Relaxed structures from a DFT study of a free-standing (110) film of 8 cation layers cut from polar orthorhombic (Pca21) Hf0.5Zr0.5O2; polar axis c, Hf and Zr in alternate planes, with 3 × (O replaced by 2 F) on each face per 37 Å² cell

They can include metastable forms, forms that only their symmetry keeps from distorting, and reference structures, such as a clean host or a free molecule. Many lattices were held, and may come from another functional. Learned potentials proposed many of the starting structures, and made any amorphous part.

A film (12 F, 8 Hf, 26 O and 8 Zr atoms), relaxed in r2SCAN+rVV10:
54
Lattice="5.0607 0 0 0 7.2744 0 0 0 30.5" pbc="T T F"
F 1.754 3.472 7.023
F 1.212 6.86 7.124
F 4.554 4.245 8.547
F 2.495 1.391 8.596
F 4.172 6.568 8.707
Zr 1.294 3.268 8.835
Hf 1.077 7.185 8.974
F 2.014 5.289 9.093
O 0.128 1.677 9.269
O 2.825 3.223 10.225
Hf 3.806 5.171 10.396
Zr 3.761 1.48 10.725
O 2.471 7.176 10.692
O 0.364 4.029 10.846
O 0.003 6.783 10.896
O 3.007 4.834 12.238
O 0.046 1.726 12.256
O 2.554 1.9 12.524
Zr 1.295 7.268 12.543
Hf 1.32 3.607 12.585
O 0.594 5.488 13.219
O 3.112 7.039 13.658
Hf 3.848 1.712 14.155
O 0.053 3.352 14.289
Zr 3.847 5.257 14.28
O 0.527 0.545 14.468
O 2.583 3.592 14.479
O 3.067 1.259 15.946
O 0.021 5.44 16.001
Zr 1.284 3.823 16.119
O 2.571 5.726 16.135
Hf 1.329 0.084 16.269
O 0.533 2.011 16.652
O 2.937 3.577 17.291
Zr 3.929 1.882 17.846
O 5.049 7.142 17.835
Hf 3.753 5.45 17.938
O 2.534 0.233 18.181
O 0.144 3.932 18.222
F 2.567 2.479 19.543
O 2.336 5.238 19.461
Zr 1.142 7.246 19.694
O 5.048 1.751 19.783
O 4.859 5.736 19.926
Hf 0.917 3.826 20.108
O 2.617 0.175 21.064
O 4.275 3.752 21.302
Hf 3.684 1.839 21.585
Zr 3.564 5.677 21.618
F 1.736 2.587 21.739
F 5.013 0.151 21.774
F 1.585 5.035 21.817
F 3.842 1.842 23.452
F 3.837 5.69 23.477
